First-principles data

B3LYP-D4/C-PCM with no outer waters predicts that the [CaF(H2O)7]⁺ cation in water (dodecahedral, S = 0) has an internuclear distance between the most positively charged H and the O bonded to it of 0.969 Å, a zero-point energy of 438.2 kJ/mol and a coordination number of the Ca center of 8.
B3LYP-D4/C-PCM with no outer waters gives aqueous [Sb(HO2)(OH)5]⁻ (octahedral, singlet, ligand bound by 1 O, protonated at O; ligand, in any protonation state: peroxide) an internuclear distance between the most positively charged H and the O bonded to it of 0.979 Å, a zero-point energy of 216.9 kJ/mol and a coordination number of the Sb center of 6.
B3LYP-D4/C-PCM with no outer waters predicts that aqueous-phase [Co(C2H4NO2)(OH)(H2O)3] (octahedral, quartet, ligand bound by 1 amine N and 1 carboxyl O; ligand, in any protonation state: glycinate) has an internuclear distance between the most positively charged H and the O bonded to it of 0.970 Å, a zero-point energy of 405.1 kJ/mol and a coordination number of the Co center of 6.
B3LYP-D4/C-PCM with no outer waters gives [In(C2H7NO)(H2O)4]3+ in water (octahedral, singlet, ligand bound by 1 alcohol OH and 1 amine N, protonated at coordinated alcohol O; ligand, in any protonation state: ethanolamine) an internuclear distance between the most positively charged H and the O bonded to it of 0.974 Å, a zero-point energy of 527.1 kJ/mol and a coordination number of the In center of 6.
B3LYP-D4/C-PCM with no outer waters predicts that aqueous C10H17N2O8⁺ (singlet, protonated at amine N ×2 and carboxyl O ×3; ligand, in any protonation state: ethylenediaminetetraacetate) has an internuclear distance between the most positively charged H and the O bonded to it of 0.978 Å and a zero-point energy of 785.1 kJ/mol.
B3LYP-D4/C-PCM with no outer waters predicts that aqueous [Zr(C2H4NO2)2(OH)2(H2O)] (capped octahedral, singlet, ligand bound by 2 amine N and 2 carboxyl O; ligand, in any protonation state: glycinate) has an internuclear distance between the most positively charged H and the O bonded to it of 0.971 Å, a zero-point energy of 500.5 kJ/mol and a coordination number of the Zr center of 7.
B3LYP-D4/C-PCM with no outer waters gives the [Y(HPO4)(H2O)8]⁺ cation in water (capped square antiprismatic, singlet, ligand bound by 1 phosphoryl O, protonated at phosphoryl O; ligand, in any protonation state: phosphate) an internuclear distance between the most positively charged H and the O bonded to it of 0.970 Å, a zero-point energy of 587.6 kJ/mol and a coordination number of the Y center of 9.
B3LYP-D4/C-PCM with no outer waters gives aqueous [Cu(SO4)(OH)]²⁻ (linear, singlet, ligand bound by 1 sulfuryl O; ligand, in any protonation state: sulfate) an internuclear distance between the most positively charged H and the O bonded to it of 0.969 Å, a zero-point energy of 74.7 kJ/mol and a coordination number of the Cu center of 2.
B3LYP-D4/C-PCM with no outer waters predicts that aqueous [Hf(NCS)(OH)3(H2O)2] (distorted octahedral, singlet, ligand bound by 1 N; ligand, in any protonation state: thiocyanate) has an internuclear distance between the most positively charged H and the O bonded to it of 0.971 Å, a zero-point energy of 244.7 kJ/mol and a coordination number of the Hf center of 6.
B3LYP-D4/C-PCM with no outer waters gives aqueous-phase [ZnCl(OH)(H2O)2] (distorted tetrahedral, singlet) an internuclear distance between the most positively charged H and the O bonded to it of 0.972 Å, a zero-point energy of 161.8 kJ/mol and a coordination number of the Zn center of 4.
B3LYP-D4/C-PCM with no outer waters gives the [Ru(C7H3NO4)(H2O)3]⁺ cation in water (distorted octahedral, doublet, ligand bound by 2 carboxyl O and 1 ring N; ligand, in any protonation state: dipicolinate) an internuclear distance between the most positively charged H and the O bonded to it of 0.974 Å, a zero-point energy of 454.9 kJ/mol and a coordination number of the Ru center of 6.
B3LYP-D4/C-PCM with no outer waters predicts that aqueous-phase [Cd(HPO4)(H2O)5] (distorted octahedral, singlet, ligand bound by 1 phosphoryl O, protonated at phosphoryl O; ligand, in any protonation state: phosphate) has an internuclear distance between the most positively charged H and the O bonded to it of 0.972 Å, a zero-point energy of 393.7 kJ/mol and a coordination number of the Cd center of 6.